Computed values

reaction Rh(CH2CHCHCH2)(Cp)* → Rh(Cp)* + CH2CHCHCH2* on Rh(211) precovered with 7.3 CO per nm², 1.78 nm² cell by optB88-vdW//rev-vdW-DF2 (remark: the same calculation in rev-vdW-DF2 missed its lab check on clean surfaces' barriers; the saddle has no imaginary mode on a rigid slab; a lower path may have been missed) => activation barrier from the adsorbed reactant 0.16 eV, energy of the transition state relative to the gas-phase reactant -3.03 eV
reaction Ni(dmap)2* → Ni(CH3N(CH3)CHCH(CH3)O)(dmap)* + H* on Ni/Si-terminated NiSi(111), dmap: 1-dimethylamino-2-propoxide by rev-vdW-DF2 (remark: this method missed its lab check; the barrier may be far too high, as the path may not begin at the reactant's lowest pose) => activation barrier from the adsorbed reactant 2.13 eV, energy of the transition state relative to the gas-phase reactant -2.58 eV
surface step AlH$_3$(N(CH$_3$)$_3$)* → N(CH$_3$)$_3$* + AlH$_3$* on O-precovered Ru(0001) (9.8 O per nm²), 1.02 nm² cell by rev-vdW-DF2 (remark: this method missed its lab check on clean surfaces' barriers; it may split as it lands; the barrier may be too high, as the path starts above the reactants' lowest state) => activation barrier from the adsorbed reactant 1.60 eV
CHCHCCHC(ads) → CHCHCCC(ads) + H(ads) on CoSi$_2$(110) with mixed Co/Si termination by RPBE//rev-vdW-DF2 => activation barrier from the adsorbed reactant 1.19 eV